DFT results

Within a learned potential (on structures that it relaxed and DFT didn't), Mg$_{4}$CuAg$_{3}$Sb$_{4}$ in I$\bar{4}$m2, #119 (ion: Ag, by: vacancy, directions: 1) is found to have a migration barrier for Ag by vacancies along the easiest path, by a learned potential of 0.79 eV.